Simulation summary

At the ωB97M-V/SMD//B3LYP-D4 level, the second transition state in the aqueous cleavage of the Ti-O bond of Ti(OH)3-OTi(OH)3 (a cluster model of TiO2) by HF (no further explicit waters, etchant at 1 mol/L, a path on which the metal first binds the new group; at this point: 2 H transfers) shows a Ti-O Wiberg bond order (bond to the leaving group) of 0.62, an intrinsic atomic orbital charge on the central Ti of 1.48 e and an intrinsic atomic orbital charge on the leaving O of -0.81 e.
At the r²SCAN level, S at a vacancy trap on the Si sublattice of MoSi2 (space group I4/mmm, #139) (S coordinated by 5 Mo and 9 Si) (remark: rough, from a coarse k-mesh) shows a relaxation volume of 0.3 Å³.
At the r²SCAN level, an O atom (bonded to 1 In and 3 Zn; to 1 In and 4 Zn without the defect; 3.40 Å from the defect) at an O vacancy with one H 3.7 Å away (charge -1; as H on metal; the missing O was bonded to 4 Zn; the metals nearest to the vacant site are Zn at 1.3 Å, Zn at 1.7 Å, Zn at 1.7 Å, Zn at 2.8 Å and In at 3.3 Å) in amorphous indium zinc oxide with an atomic In:Zn ratio of 1:3 (remark: such values missed their lab check; a learned potential made the glass; it may ionize in a larger cell; metals trap two of the electrons, and in HSE06 such forms are almost never as stable as charge +1; includes a lasting rearrangement of the glass) shows a quadrupole coupling C_Q of ¹⁷O of 5.22 MHz and a field-gradient asymmetry η of 0.34.
According to GGA-PBEsol, the band of the O-H stretch of hydrogen-bonded OH bonded to Si (one mode per cell) at the reacting site before the step O-HfCl3* + MeOH → O-HfCl2(OMe)* + HCl (earlier: HfCl4 binds at O-H and loses Cl as HCl) on α-cristobalite SiO2(101) with 4.9 single silanols per nm² (1.6 nm² cell) (remark: such values missed their lab check in r2SCAN+rVV10) has a harmonic wavenumber of 3441 cm-1.
At the B3LYP-D4/C-PCM level, the first transition state in the aqueous cleavage of the Si-N bond of SiF2-NH in the ring SiF2NH(SiH2NH)3 (a cluster model of silicon nitride) by F⁻ (3 further explicit waters, etchant at 1 mol/L, associative path; at this point: Si-O forms and H transfer) shows a Si-N distance (bond to the leaving group) of 1.706 Å, a magnitude of the imaginary frequency of 128 cm-1, a Si-O distance (forming bond) of 2.338 Å and an angle between the forming bond and the bond to the leaving group of 82 degrees.
At the r²SCAN level, the P–Ti complex (PSi–TiSi) in beta-Si3N4 (charge +1, atom: N with 1 P at 1.62 Å, 1 Si at 1.75 Å and 1 Ti at 1.94 Å, 1.6 Å from the defect) shows a Bader charge of N (ground state) of -2.06 e and a change in the Bader charge of N (from the perfect crystal) of 0.25 e.
At the GGA-PBEsol level, wurtzite AlN with Ga on 8.33% of the cation sites and Y on 8.33% of the cation sites (stress-free, one quasi-random Al40Ga4Y4N48 cell, uniform polarization reversal through the layered hexagonal structure) (remark: not checked against measurements) shows a switching barrier of 208.3 meV per formula unit and an energy of the reversed state relative to the start, with the dopants left in place of 2.5 meV per formula unit.
According to optB88-vdW//rev-vdW-DF2, c-CH2CHCHCHCHCH on RuAl(110) with mixed Al/Ru termination (remark: the same calculation in rev-vdW-DF2 missed its lab check) has a formation energy (against CH4(g) and H2(g)) of 4.72 eV.